{"formula": "P42/nmc-phase ZrO2 with 12.5% Gd and 6.25% Si cation substitution, compensated by vacancies on 3.12% of the O sites", "case": "cell and ions relaxed to zero stress, single Zr26Gd4Si2O62 SQS cell", "xc": "HSE06 on r²SCAN+rVV10 geometries", "remark": "not checked against measurements; the polar phase is strongly distorted; the tetragonal cell is distorted, and is tetragonal only on average; 4f levels left out", "highest filled level relative to the polar Pca21 phase's (aligned at the anions) [eV]": 0.03, "lowest empty level relative to the polar Pca21 phase's (aligned at the anions) [eV]": -0.01}
{"formula": "monoclinic (P21/c) ZrO2 with Ga on 3.12% of the cation sites and F on 1.56% of the anion sites", "case": "stress-free, one quasi-random Zr31GaO63F cell", "xc": "HSE06 on r²SCAN+rVV10 geometries", "remark": "not checked against measurements", "highest filled level relative to the polar Pca21 phase's (aligned at the anions) [eV]": 0.03, "lowest empty level relative to the polar Pca21 phase's (aligned at the anions) [eV]": -0.34}
{"formula": "monoclinic (P21/c) Hf0.5Zr0.5O2 where Y and Ce occupy 6.25% and 3.12% of the cation sites and compensating vacancies occupy 1.56% of the O sites", "case": "cell and ions relaxed to zero stress, single Zr15Hf14Y2CeO63 SQS cell", "xc": "HSE06 on r²SCAN+rVV10 geometries", "remark": "not checked against measurements", "highest filled level relative to the polar Pca21 phase's (aligned at the anions) [eV]": 0.01, "lowest empty level relative to the polar Pca21 phase's (aligned at the anions) [eV]": 0.24}
{"formula": "antipolar o-phase (Pbca) of HfO2 in which N replaces 9.38% of the host anions and charge-balancing vacancies take up 4.69% of the O sublattice", "case": "variable-cell relaxation to zero stress, Hf32O55N6 supercell", "xc": "HSE06 on r²SCAN+rVV10 geometries", "remark": "not checked against measurements", "highest filled level relative to the polar Pca21 phase's (aligned at the anions) [eV]": -0.03, "lowest empty level relative to the polar Pca21 phase's (aligned at the anions) [eV]": 0.04}
{"formula": "Hf0.5Zr0.5O2 + 3.12 at.% Zn (cation basis), orthorhombic Pbca, antipolar, with 1.56% of O sites empty to balance the dopant charge", "case": "cell and ions relaxed to zero stress, single Zr16Hf15ZnO63 SQS cell", "xc": "HSE06 on r²SCAN+rVV10 geometries", "remark": "not checked against measurements", "highest filled level relative to the polar Pca21 phase's (aligned at the anions) [eV]": -0.10, "lowest empty level relative to the polar Pca21 phase's (aligned at the anions) [eV]": 0.06}
{"formula": "antipolar orthorhombic (Pbca) ZrO2 with Bi on 18.8% of the cation sites and compensating vacancies on 4.69% of the O sites", "case": "stress-free, one quasi-random Zr26Bi6O61 cell", "xc": "HSE06 on r²SCAN+rVV10 geometries", "remark": "not checked against measurements; a more distorted form of the stress-free polar phase is lower", "highest filled level relative to the polar Pca21 phase's (aligned at the anions) [eV]": 0.17, "lowest empty level relative to the polar Pca21 phase's (aligned at the anions) [eV]": -0.07}
{"formula": "antipolar orthorhombic (Pbca) ZrO2 with Y on 12.5% of the cation sites and compensating vacancies on 3.12% of the O sites, with the dopants filling adjacent cation planes in turn, normal to the polar phase's c axis", "case": "variable-cell relaxation to zero stress, Zr28Y4O62 supercell", "xc": "HSE06 on r²SCAN+rVV10 geometries", "remark": "not checked against measurements; the polar phase is strongly distorted", "highest filled level relative to the polar Pca21 phase's (aligned at the anions) [eV]": -0.08, "lowest empty level relative to the polar Pca21 phase's (aligned at the anions) [eV]": -0.06}
{"formula": "tetragonal (P42/nmc) Hf0.5Zr0.5O2 doped with Sn on 6.25% of the cation sites, plus uncompensated vacancies on 1.56% of the O sites", "case": "cell and ions relaxed to zero stress, single Hf15Zr15Sn2O63 SQS cell", "xc": "HSE06 on r²SCAN+rVV10 geometries", "remark": "not checked against measurements", "highest filled level relative to the polar Pca21 phase's (aligned at the anions) [eV]": -0.02, "lowest empty level relative to the polar Pca21 phase's (aligned at the anions) [eV]": 0.31}
{"formula": "monoclinic HfO2, space group P21/c, doped with neodymium (18.8% of cation sites) and containing 4.69% compensating oxygen vacancies", "case": "cell and ions relaxed to zero stress, single Hf26Nd6O61 SQS cell", "xc": "HSE06 on r²SCAN+rVV10 geometries", "remark": "not checked against measurements; the polar phase is strongly distorted; 4f levels left out", "highest filled level relative to the polar Pca21 phase's (aligned at the anions) [eV]": -0.04, "lowest empty level relative to the polar Pca21 phase's (aligned at the anions) [eV]": 0.35}
{"formula": "HfO2 in the tetragonal P42/nmc structure with Sc replacing 3.12% of the cations and F replacing 1.56% of the anions", "case": "cell and ions relaxed to zero stress, single Hf31ScO63F SQS cell", "xc": "HSE06 on r²SCAN+rVV10 geometries", "remark": "not checked against measurements", "highest filled level relative to the polar Pca21 phase's (aligned at the anions) [eV]": -0.13, "lowest empty level relative to the polar Pca21 phase's (aligned at the anions) [eV]": 0.07}
{"formula": "Sc/F co-doped o-Hf0.5Zr0.5O2 (nonpolar Pbcn, Sc on 6.25% of cation sites, F on 3.12% of anion sites)", "case": "cell and ions relaxed to zero stress, single Hf15Zr15Sc2O62F2 SQS cell", "xc": "HSE06 on r²SCAN+rVV10 geometries", "remark": "not checked against measurements", "highest filled level relative to the polar Pca21 phase's (aligned at the anions) [eV]": -0.38, "lowest empty level relative to the polar Pca21 phase's (aligned at the anions) [eV]": 0.16}
{"formula": "monoclinic (P21/c) ZrO2 with Ce on 6.25% of the cation sites, with the dopants filling adjacent cation planes in turn, normal to the polar phase's c axis", "case": "stress-free, Zr30Ce2O64 cell", "xc": "HSE06 on r²SCAN+rVV10 geometries", "remark": "not checked against measurements", "highest filled level relative to the polar Pca21 phase's (aligned at the anions) [eV]": -0.03, "lowest empty level relative to the polar Pca21 phase's (aligned at the anions) [eV]": -0.03}
{"formula": "monoclinic (P21/c) HfO2 with La on 6.25% of the cation sites and Mo on 3.12% of the cation sites", "case": "stress-free, one quasi-random Hf29La2MoO64 cell", "xc": "HSE06 on r²SCAN+rVV10 geometries", "remark": "not checked against measurements", "highest filled level relative to the polar Pca21 phase's (aligned at the anions) [eV]": 0.02, "lowest empty level relative to the polar Pca21 phase's (aligned at the anions) [eV]": -0.02}
{"formula": "Pbcn Hf0.5Zr0.5O2 doped with W on 12.5% of cation sites, charge-compensated by vacancies on 6.25% of cation sites", "case": "cell and ions relaxed to zero stress, single Zr14Hf12W4O64 SQS cell", "xc": "HSE06 on r²SCAN+rVV10 geometries", "remark": "not checked against measurements; the polar phase is strongly distorted", "highest filled level relative to the polar Pca21 phase's (aligned at the anions) [eV]": -0.16, "lowest empty level relative to the polar Pca21 phase's (aligned at the anions) [eV]": 0.05}
{"formula": "P42/nmc-phase ZrO2 with 6.25% Al and 3.12% Ce cation substitution, compensated by vacancies on 1.56% of the O sites", "case": "cell and ions relaxed to zero stress, single Zr29Al2CeO63 SQS cell", "xc": "HSE06 on r²SCAN+rVV10 geometries", "remark": "not checked against measurements", "highest filled level relative to the polar Pca21 phase's (aligned at the anions) [eV]": -0.12, "lowest empty level relative to the polar Pca21 phase's (aligned at the anions) [eV]": 0.39}
{"formula": "tetragonal (P42/nmc) Hf0.5Zr0.5O2 doped with 9.38 at.% Ge (cation basis)", "case": "cell and ions relaxed to zero stress, single Zr15Hf14Ge3O64 SQS cell", "xc": "HSE06 on r²SCAN+rVV10 geometries", "remark": "not checked against measurements", "highest filled level relative to the polar Pca21 phase's (aligned at the anions) [eV]": -0.05, "lowest empty level relative to the polar Pca21 phase's (aligned at the anions) [eV]": 0.19}
{"formula": "(Al, Ga)-codoped Hf0.5Zr0.5O2 in the antipolar Pbca structure (6.25% and 6.25% cation substitution, respectively, with compensating vacancies at 3.12% of O sites)", "case": "cell and ions relaxed to zero stress, single Hf14Zr14Al2Ga2O62 SQS cell", "xc": "HSE06 on r²SCAN+rVV10 geometries", "remark": "not checked against measurements; the polar phase is strongly distorted", "highest filled level relative to the polar Pca21 phase's (aligned at the anions) [eV]": 0.00, "lowest empty level relative to the polar Pca21 phase's (aligned at the anions) [eV]": -0.03}
{"formula": "antipolar orthorhombic (Pbca) ZrO2 with La on 12.5% of the cation sites and compensating vacancies on 3.12% of the O sites, with the dopants filling adjacent cation planes in turn, normal to the polar phase's b axis", "case": "variable-cell relaxation to zero stress, Zr28La4O62 supercell", "xc": "HSE06 on r²SCAN+rVV10 geometries", "remark": "not checked against measurements", "highest filled level relative to the polar Pca21 phase's (aligned at the anions) [eV]": 0.02, "lowest empty level relative to the polar Pca21 phase's (aligned at the anions) [eV]": -0.12}
{"formula": "Lu+Ta co-substituted ZrO2 with the tetragonal P42/nmc structure (cation-site fractions: 3.12% Lu, 3.12% Ta)", "case": "cell and ions relaxed to zero stress, single Zr30LuTaO64 SQS cell", "xc": "HSE06 on r²SCAN+rVV10 geometries", "remark": "not checked against measurements", "highest filled level relative to the polar Pca21 phase's (aligned at the anions) [eV]": -0.17, "lowest empty level relative to the polar Pca21 phase's (aligned at the anions) [eV]": 0.13}
{"formula": "Hf0.5Zr0.5O2 in the tetragonal P42/nmc structure with Ga replacing 12.5% of the cations, charge-balanced by vacancies on 3.12% of the O sites", "case": "cell and ions relaxed to zero stress, single Hf14Zr14Ga4O62 SQS cell", "xc": "HSE06 on r²SCAN+rVV10 geometries", "remark": "not checked against measurements; the tetragonal cell is distorted, and is tetragonal only on average", "highest filled level relative to the polar Pca21 phase's (aligned at the anions) [eV]": 0.01, "lowest empty level relative to the polar Pca21 phase's (aligned at the anions) [eV]": -0.03}
{"formula": "Sn-doped monoclinic ZrO2 (P21/c) with 6.25% of cation sites doped and uncompensated O vacancies on 1.56% of O sites", "case": "cell and ions relaxed to zero stress, single Zr30Sn2O63 SQS cell", "xc": "HSE06 on r²SCAN+rVV10 geometries", "remark": "not checked against measurements", "highest filled level relative to the polar Pca21 phase's (aligned at the anions) [eV]": 0.11, "lowest empty level relative to the polar Pca21 phase's (aligned at the anions) [eV]": 0.08}
{"formula": "tetragonal (P42/nmc) Hf0.5Zr0.5O2 with Zn on 9.38% of the cation sites and compensating vacancies on 4.69% of the O sites", "case": "stress-free, one quasi-random Zr15Hf14Zn3O61 cell", "xc": "HSE06 on r²SCAN+rVV10 geometries", "remark": "not checked against measurements; the tetragonal cell is distorted, and is tetragonal only on average", "highest filled level relative to the polar Pca21 phase's (aligned at the anions) [eV]": -0.07, "lowest empty level relative to the polar Pca21 phase's (aligned at the anions) [eV]": 0.31}
{"formula": "Sb-doped orthorhombic Pbcn HfO2 with 18.8% of cation sites doped and charge-compensating O vacancies on 4.69% of O sites", "case": "cell and ions relaxed to zero stress, single Hf26Sb6O61 SQS cell", "xc": "HSE06 on r²SCAN+rVV10 geometries", "remark": "not checked against measurements", "highest filled level relative to the polar Pca21 phase's (aligned at the anions) [eV]": -0.19, "lowest empty level relative to the polar Pca21 phase's (aligned at the anions) [eV]": -0.23}
{"formula": "non-polar orthorhombic (Pbcn) HfO2 with Ce on 12.5% of the cation sites, with the dopants filling adjacent cation planes in turn, normal to the polar phase's a axis", "case": "variable-cell relaxation to zero stress, Hf28Ce4O64 supercell", "xc": "HSE06 on r²SCAN+rVV10 geometries", "remark": "not checked against measurements", "highest filled level relative to the polar Pca21 phase's (aligned at the anions) [eV]": -0.34, "lowest empty level relative to the polar Pca21 phase's (aligned at the anions) [eV]": -0.01}
{"formula": "P42/nmc-phase Hf0.5Zr0.5O2 with 3.12% La and 3.12% Sc cation substitution, compensated by vacancies on 1.56% of the O sites", "case": "cell and ions relaxed to zero stress, single Hf15Zr15LaScO63 SQS cell", "xc": "HSE06 on r²SCAN+rVV10 geometries", "remark": "not checked against measurements; the tetragonal cell is distorted, and is tetragonal only on average", "highest filled level relative to the polar Pca21 phase's (aligned at the anions) [eV]": -0.08, "lowest empty level relative to the polar Pca21 phase's (aligned at the anions) [eV]": 0.73}
{"formula": "Y-Ta co-doped Pbcn HfO2 (3.12 cat.% Y, 3.12 cat.% Ta)", "case": "cell and ions relaxed to zero stress, single Hf30YTaO64 SQS cell", "xc": "HSE06 on r²SCAN+rVV10 geometries", "remark": "not checked against measurements", "highest filled level relative to the polar Pca21 phase's (aligned at the anions) [eV]": -0.38, "lowest empty level relative to the polar Pca21 phase's (aligned at the anions) [eV]": 0.24}
{"formula": "antipolar Pbca-Hf0.5Zr0.5O2 with 12.5% of the host cations replaced by indium and 12.5% by tantalum", "case": "cell and ions relaxed to zero stress, single Hf12Zr12In4Ta4O64 SQS cell", "xc": "HSE06 on r²SCAN+rVV10 geometries", "remark": "not checked against measurements", "highest filled level relative to the polar Pca21 phase's (aligned at the anions) [eV]": -0.02, "lowest empty level relative to the polar Pca21 phase's (aligned at the anions) [eV]": -0.07}
{"formula": "La+Nb co-substituted HfO2 with the tetragonal P42/nmc structure (cation-site fractions: 3.12% La, 3.12% Nb)", "case": "cell and ions relaxed to zero stress, single Hf30LaNbO64 SQS cell", "xc": "HSE06 on r²SCAN+rVV10 geometries", "remark": "not checked against measurements; the tetragonal cell is distorted, and is tetragonal only on average", "highest filled level relative to the polar Pca21 phase's (aligned at the anions) [eV]": 0.02, "lowest empty level relative to the polar Pca21 phase's (aligned at the anions) [eV]": 0.11}
{"formula": "monoclinic ZrO2, space group P21/c, doped with cadmium (6.25% of cation sites) and containing 3.12% compensating oxygen vacancies", "case": "cell and ions relaxed to zero stress, single Zr30Cd2O62 SQS cell", "xc": "HSE06 on r²SCAN+rVV10 geometries", "remark": "not checked against measurements", "highest filled level relative to the polar Pca21 phase's (aligned at the anions) [eV]": 0.00, "lowest empty level relative to the polar Pca21 phase's (aligned at the anions) [eV]": 0.13}
{"formula": "Ge-doped monoclinic Hf0.5Zr0.5O2 (P21/c) with 3.12% of cation sites doped and uncompensated O vacancies on 3.12% of O sites", "case": "cell and ions relaxed to zero stress, single Zr16Hf15GeO62 SQS cell", "xc": "HSE06 on r²SCAN+rVV10 geometries", "remark": "not checked against measurements", "highest filled level relative to the polar Pca21 phase's (aligned at the anions) [eV]": -0.32, "lowest empty level relative to the polar Pca21 phase's (aligned at the anions) [eV]": -0.33}
{"formula": "ZrO2 in the tetragonal P42/nmc structure with Fe replacing 18.8% of the cations, charge-balanced by vacancies on 4.69% of the O sites", "case": "cell and ions relaxed to zero stress, single Zr26Fe6O61 SQS cell", "xc": "HSE06 on r²SCAN+rVV10 geometries", "remark": "not checked against measurements; the tetragonal cell is distorted, and is tetragonal only on average; an electronic state is unsure", "highest filled level relative to the polar Pca21 phase's (aligned at the anions) [eV]": -0.08, "lowest empty level relative to the polar Pca21 phase's (aligned at the anions) [eV]": 0.02}
{"formula": "Nd-doped orthorhombic Pbcn HfO2 with 6.25% of cation sites doped and charge-compensating O vacancies on 1.56% of O sites", "case": "cell and ions relaxed to zero stress, single Hf30Nd2O63 SQS cell", "xc": "HSE06 on r²SCAN+rVV10 geometries", "remark": "not checked against measurements; 4f levels left out", "highest filled level relative to the polar Pca21 phase's (aligned at the anions) [eV]": -0.25, "lowest empty level relative to the polar Pca21 phase's (aligned at the anions) [eV]": -0.28}